## Al₂MgSe₄ [#46], Ima2 ordering
r²SCAN results
relative energy E_rel (reference: P-42m ordering): 31.04 meV per atom

## NbTaIn₂O₈ [#3], -2.4% biaxial strain parallel to (010)
GLLB-SC results
calculated E_g: 6.05 eV

## VTiN₂ [#166], -2.4% [11-20] uniaxial strain
MS-PBEl results
calculated E_g: 0.00 eV

## Lu₂Ba₃Se₆ [#139]
MACE-MPA-0 (machine-learned potential) results
bulk modulus: 41 GPa

## GaRhRuMn [#160]
GGA-PBEsol results
mass density: 10.40 g cm⁻³
nearest-neighbor distance averaged over all atoms: 2.564 Å
a-axis length: 4.203 Å
c lattice constant: 10.29 Å
avg. NN distance at the Rh site (8 neighbors): 2.574 Å

## Y3Al5O12 [Ia-3d], on the lattice of Y3Fe5O12
HSE results
calculated E_g: 6.11 eV
experiment: unstrained Y3Al5O12 (garnet, Ia-3d): band gap 6.5 eV (298 K)

## C4H12F4O2S2Sn2 [P-1]
HSE06+D3(BJ) results
calculated minimum vertical band gap: 5.487 eV

## Al₂Ga₃P₄As [#160]
r²SCAN results
enthalpy of formation: -0.59 eV atom⁻¹

## Ge₂SeTe [#8], +3% biaxial strain parallel to (001)
SevenNet-0 (machine-learned potential) results
V/N: 27.5 Å³/atom

## HgCd₃S₄ [#160], +3% biaxial strain parallel to (11-20)
AM05 results
V/N: 25.6 Å³/atom

## ZrHf₃S₃Se₅ [#8]
rev-vdW-DF2 results
enthalpy of formation: -1.49 eV atom⁻¹

## Al₂InAs₃ [#9]
MACE-MPA-0+D3(BJ) (machine-learned potential) results
θ_D from the mean sound velocity: 292.6 K

## Zn₄AuHf [#191], -0.8% [0001] uniaxial strain
r²SCAN results
V/N: 15.7 Å³/atom

## RuPbO₃ [#11], 8 GPa
MACE-MPA-0+D3(BJ) (machine-learned potential) results
V/N: 12.3 Å³/atom

## Cr₂Sr₃N₈ [#166]
GGA-PBEsol results
average DOS within approximately ±0.4 eV of the Fermi level: 0.437 states/eV per atom
spin polarization ratio near the Fermi energy: 1.83 %
largest on-site spin moment: 0.694 Bohr magnetons

## C₂₀H₁₀N₂ [#2], 6 GPa
LDA results
calculated minimum vertical band gap: 0.538 eV